Calculated properties

At the HSE06 level, titanium indium sulfide (Ti2InS) (R3m, #160) shows a density of electronic states g(E) within roughly 0.2 eV on either side of the Fermi level of 0.529 states/eV per atom and a mean Fermi velocity ⟨vF⟩ of 3.644 10⁵ m/s. According to r2SCAN+rVV10, Hf2InO (R3m) has a density of electronic states g(E) within roughly 0.2 eV on either side of the Fermi level of 0.681 states/eV per atom and a mean Fermi velocity ⟨vF⟩ of 2.696 10⁵ m/s. At the LDA level, A15 Nb3Si (-0.5% uniaxial strain along [110]) shows a density of electronic states g(E) within roughly 0.2 eV on either side of the Fermi level of 1.283 states/eV per atom, an elastic strain energy of 0.253 meV atom⁻¹ and a uniaxial stress σ (positive in tension) of -1.109 GPa. At the PBEsol+SOC level, Zn3Mg (P63/mmc) (on the lattice of Zn3Al) shows a density of electronic states g(E) within roughly 0.2 eV on either side of the Fermi level of 0.304 states/eV per atom. At the PBEsol level, the Ta-W-Ti compound Ta2W3Ti2 (R-3m, #166) (on the lattice of Ta2W3Mo2) shows a density of electronic states g(E) within roughly 0.2 eV on either side of the Fermi level of 1.241 states/eV per atom. According to r2SCAN+rVV10, titanium molybdenum tungsten carbide (Ti4MoWC4) (Pm, #6) (-1.5% biaxial strain in the (001) plane) has a density of electronic states g(E) within roughly 0.2 eV on either side of the Fermi level of 0.241 states/eV per atom. At the PBEsol level, NbZr2CN2 (I4mm, #107) shows a density of electronic states g(E) within roughly 0.2 eV on either side of the Fermi level of 0.311 states/eV per atom, a shear modulus (VRH average) of 168.6 GPa, a polycrystalline Young's modulus (Hill) of 419.9 GPa, a c11 of 489.2 GPa, a c12 of 225.9 GPa and a c13 of 111.5 GPa. According to optPBE-vdW, BiSbAs2 (R3m, #160) (-0.5% uniaxial strain along [1-100]) has a density of electronic states g(E) within roughly 0.2 eV on either side of the Fermi level of 0.165 states/eV per atom, an elastic strain energy of 0.134 meV atom⁻¹ and a uniaxial stress σ (positive in tension) of -0.290 GPa. At the LDA level, NbGa (Cmcm) (remark: doubtful: the average over energy may be far from the value at the Fermi level itself, and can even change the other way) shows a density of electronic states g(E) within roughly 0.2 eV on either side of the Fermi level of 0.261 states/eV per atom. According to PBEsol, Sn3Si4C3 (R3m, #160) (+3% biaxial strain in the (0001) plane) (remark: doubtful) has a density of electronic states g(E) within roughly 0.2 eV on either side of the Fermi level of 0.184 states/eV per atom and an elastic strain energy of 13.11 meV atom⁻¹. According to PBEsol, ε-Au3In (-3% uniaxial strain along [001], other dimensions held) has a density of electronic states g(E) within roughly 0.2 eV on either side of the Fermi level of 0.317 states/eV per atom and a uniaxial stress σ (positive in tension) of -5.761 GPa. At the optB88-vdW level, B2 nickel monoaluminide (Pm-3m, #221) (+1% uniaxial strain along [110]) shows a density of electronic states g(E) within roughly 0.2 eV on either side of the Fermi level of 0.419 states/eV per atom, a mean Fermi velocity ⟨vF⟩ of 7.018 10⁵ m/s, an elastic strain energy of 0.847 meV atom⁻¹ and a uniaxial stress σ (positive in tension) of 2.093 GPa. According to PBEsol, the Ti-Ni-Al compound TiNiAl2 (Cmcm, #63) (remark: doubtful: the average over energy may be far from the value at the Fermi level itself, and can even change the other way) has a density of electronic states g(E) within roughly 0.2 eV on either side of the Fermi level of 0.570 states/eV per atom. At the LDA (VWN) level, EuOCl (R-3m) shows a density of electronic states g(E) within roughly 0.2 eV on either side of the Fermi level of 2.011 states/eV per atom, a spin polarization P close to the Fermi level of 100 % and a largest local spin magnetic moment μ_spin of 6.105 μ_B. According to MS0, zirconium titanium carbide (Zr2TiC3) (I4/mmm, #139) has a density of electronic states g(E) within roughly 0.2 eV on either side of the Fermi level of 0.117 states/eV per atom. At the HSE12s level, TaZrCGe (P-6m2, #187) (on the lattice of HfZrCGe) shows a density of electronic states g(E) within roughly 0.2 eV on either side of the Fermi level of 0.510 states/eV per atom.